DFT results

1. Ag3Rb2CsAs2 [R-3m, no. 166], neutral vacant arsenic site (Va_As), 32-atom cell: DFT (PBEsol) (remark: doubtful) net μ_spin per cell 0.250 μ_B, largest local magnetic moment (spin contribution) 0.010 μ_B
2. Pt10NiPd [Cm]: DFT (PBEsol) compression modulus 269 GPa
3. Ni7Fe3 [C2/m, no. 12], (110)-oriented surface, 13.4 Å film: DFT (r2SCAN) specific surface energy 2.6 J/m2
4. hexagonal NiFeGe: DFT (r2SCAN) (remark: not the ground state) net magnetic moment μ 0.9 μ_B/atom
5. MnIr2Al4 [R-3m], (0001) surface, 13.4 Å film: PBEsol+DMFT maximum long-time d-shell magnetic moment in the paramagnetic phase 3.146 μ_B, largest instantaneous d-shell moment m_inst 3.357 μ_B
6. Zn5Mg2O7 [Imm2, no. 44], mercury-on-zinc substitution (Hg_Zn) (site 1 of 3), 1 in 10: PET-OMat-S (machine-learned potential) energy of substitution 2.8 eV
7. Zr3C2Si [P63/mmc]: optPBE-vdW density of electronic states g(E) within roughly 0.4 eV on either side of the Fermi level 0.297 states/eV per atom
8. CaSn2S5 [Pmmn], sheet, 2 layers: rVV10 directionally averaged hole effective mass (harmonic mean) 0.709 m0
9. SnPbO3 [C2/c, no. 15], neutral vacant tin site (Va_Sn) (site 1 of 2), 40-atom cell, from the pure elements: hybrid DFT (HSE06) E_f 6.4 eV
10. Al3Cu2Ag3 [R3m, no. 160], (11-20)-oriented surface, 4.2 Å film: DFT (r2SCAN) (remark: doubtful) density of electronic states g(E) within roughly 0.2 eV on either side of the Fermi level 0.377 states/eV per atom
11. MnPbMg2O6 [R3, no. 146], neutral vacant oxygen site (Va_O) (site 2 of 2), 40-atom cell: r2SCAN+rVV10 net μ_spin per cell 12 μ_B, largest local magnetic moment (spin contribution) 2.638 μ_B
12. Cd7S4Se3 [R3, no. 146], arsenic-on-sulfur substitution (As_S) (site 1 of 2), 1 in 8: DFT-LDA (remark: doubtful) net μ_spin per cell 0.000 μ_B, largest local magnetic moment (spin contribution) 0.000 μ_B
13. BaH4O2Br2 [C2/c], neutral O vacancy, 36-atom cell, from the pure elements: DFT (r2SCAN) E_f 3.5 eV
14. La2AsTe [P4/mmm, no. 123], neutral tellurium interstitial (Te_i), 32-atom cell: OFR2 density of electronic states g(E) within roughly 0.4 eV on either side of the Fermi level 0.422 states/eV per atom
15. ZnIr2Cr [P4/mmm, no. 123], neutral vacant chromium site (Va_Cr), 32-atom cell: HSE03 density of electronic states g(E) within roughly 0.4 eV on either side of the Fermi level 0.554 states/eV per atom
16. PtRuO4 [P2_1/c, no. 14]: DFT (r2SCAN) lattice parameter a 5.502 Å, b lattice parameter 4.495 Å, cell parameter along the c axis 5.505 Å
17. GaCo2Y2 [C2/m, no. 12]: DFT (PBEsol) lattice parameter a 3.702 Å, b lattice parameter 12.85 Å, cell parameter along the c axis 3.847 Å
18. ordered Ba0.25Ca0.75Se [P4/mmm, no. 123], (110)-oriented surface, 6.1 Å film: DFT (PBEsol) specific surface energy 0.3 J/m2
19. wurtzite-derived Zn2PN3, arsenic-on-nitrogen substitution (As_N) (next to 1 P), 1 in 18: DFT (PBEsol) energy of substitution 3.4 eV
20. Pd5AgSn3 [P63/mcm], (10-10) surface, 13.7 Å film: DFT (r2SCAN) average distance from each atom to its closest neighbor 2.695 Å, extent of the slab's atomic coordinates along the surface normal 11.88 Å, smallest interatomic separation 2.600 Å
21. In2Al3BAs6 [Cm], Ge substituting for In (site 2 of 2), 1 in 6: DFT (r2SCAN) lattice parameter a 13.34 Å, b lattice parameter 4.008 Å, cell parameter along the c axis 11.34 Å, mean dopant–neighbour distance over the 4 closest atoms 2.487 Å, relative change in volume per atom -0.873 %
22. ordered Hf0.5Ti0.5Ir2Zn [P4/mmm, no. 123], neutral vacant hafnium site (Va_Hf), 32-atom cell: DFT (r2SCAN) density of electronic states g(E) within roughly 0.4 eV on either side of the Fermi level 0.306 states/eV per atom
23. hcp Sn: DFT (PBEsol) density of electronic states g(E) within roughly 0.2 eV on either side of the Fermi level 0.508 states/eV per atom, average electron speed at the Fermi level 12.50 10⁵ m/s
24. Ca4GeS5 [I4]: TASK (remark: doubtful) average electron effective mass 0.47 m0
25. Mo4Ni3 [P6/mmm], Cu substituting for Ni, 8.33% Cu: DFT (r2SCAN) lattice parameter a 4.736 Å, cell parameter along the c axis 4.800 Å, mean dopant–neighbour distance over the 4 closest atoms 2.375 Å, relative change in volume per atom 0.347 %
26. La2RhAs2 [P63/mmc], (11-20) surface, 6.4 Å film: DFT (r2SCAN) work function φ 3.5 eV
27. Ni3SrSi2 [P6_3/mmc, no. 194], neutral vacant strontium site (Va_Sr), 36-atom cell, from the pure elements: r2SCAN+rVV10 E_f 3.5 eV
28. Pd2Co6Fe [C2/m, no. 12]: PBEsol+DMFT maximum long-time d-shell magnetic moment in the paramagnetic phase 2.554 μ_B, largest instantaneous d-shell moment m_inst 2.783 μ_B
29. Au2Ti [I4/mmm, no. 139]: PBEsol+DMFT maximum long-time d-shell magnetic moment in the paramagnetic phase 0.416 μ_B, largest instantaneous d-shell moment m_inst 1.685 μ_B
30. Fe4Co4PtNi [Amm2], (010) surface, 7.2 Å film: DFT (PBEsol) density of electronic states g(E) within roughly 0.2 eV on either side of the Fermi level 1.149 states/eV per atom, spin polarization near the Fermi level -61.87 %, largest local magnetic moment (spin contribution) 2.959 μ_B
31. MoTiW2Si4 [Pmm2, no. 25]: hybrid DFT (HSE06) density of electronic states g(E) within roughly 0.4 eV on either side of the Fermi level 0.342 states/eV per atom
32. Cu5Pt2Ge [Pbam, no. 55], (100)-oriented surface, 13.1 Å film: DFT (r2SCAN) average distance from each atom to its closest neighbor 2.501 Å, extent of the slab's atomic coordinates along the surface normal 12.51 Å, smallest interatomic separation 2.414 Å